| Compound | Functional | Remark | Result |
|---|---|---|---|
| monolayer WSSe (Se side down) on NiSi2(110) | r²SCAN+rVV10 with HSE06 band edges | this method failed a lab check: a barrier's change between two contacts, against spectra | n-type barrier height 1.47 eV; p-type barrier height 0.461 eV |
| Ru(0001) on a Ti-terminated PbTiO3(100) substrate | r²SCAN+rVV10 with HSE06 band edges | - | n-type barrier height 0.840 eV |
| Ge(001) covered by YSi | r²SCAN with HSE06 band edges | - | n-type barrier height 0.240 eV; p-type barrier height 0.412 eV |
| HoTe(100) on AlGaAs2(100) [zincblende (110)] | r²SCAN+rVV10 with HSE06 band edges | this method failed a lab check: a barrier's change between two metals on one substrate; 4f levels left out | n-type barrier height 0.928 eV; p-type barrier height 0.822 eV |
| Zr(0001) on rhombohedral Ga2O3(0001) | r²SCAN+rVV10 with HSE06 band edges | this method failed a lab check: a barrier's change between two metals on one substrate | n-type barrier height 0.383 eV; p-type barrier height 4.25 eV |
| monolayer ZrNCl on Zr(0001) | r²SCAN+rVV10 with HSE06 band edges | the sheet didn't stay whole; this method failed a lab check: a barrier's change between two contacts, against spectra | n-type barrier height -0.303 eV; p-type barrier height 3.18 eV |
| Pm-3m ScPd3(100) on Pnma PrScO3(101), fit 3 | r²SCAN+rVV10 with HSE06 band edges | this method failed a lab check: a barrier's change between two metals on one substrate; 4f levels left out | n-type barrier height 1.62 eV; p-type barrier height 4.45 eV |
| Cu(110) on AgAlSe2(101) | r²SCAN+rVV10 with HSE06 band edges | this method failed a lab check: a barrier's change between two metals on one substrate | n-type barrier height 0.872 eV; p-type barrier height 1.44 eV |
| bcc W(100) on OsAl2(001) | r²SCAN+rVV10 with HSE06 band edges | this method failed a lab check: a barrier's change between two metals on one substrate | n-type barrier height 0.752 eV; p-type barrier height 0.283 eV |
| a-Ba2Ta2O7 gate dielectric on GaN | r²SCAN with hybrid band edges | a learned potential made the glass; this method failed a lab check: barrier for electrons | electron barrier from GaN into Ba2Ta2O7 1.90 eV |
| SiGe(110) covered by Ti | r²SCAN with HSE06 band edges | - | n-type barrier height 0.601 eV; p-type barrier height 0.433 eV |
| FePd(100) on Ba3P2O8(01-15), fit 2 | r²SCAN+rVV10 with HSE06 band edges | this method failed a lab check: a barrier's change between two metals on one substrate | n-type barrier height 2.23 eV; p-type barrier height 4.83 eV |